amorphous Si3N4 with 4.3 NH2 and 4.3 NH per nm², reaction N-H* + HfCpCl3 → N-Hf(C5H5)Cl2* + HCl (HfCpCl3 = trichloro(cyclopentadienyl)hafnium), 1.16 nm² cell by r2SCAN+rVV10 (remark: its edge-sharing tetrahedra may be unusually reactive; one patch of a glass that a learned potential made; the slab has a lower form) → length of the new Hf-N bond in the product 2.05 Å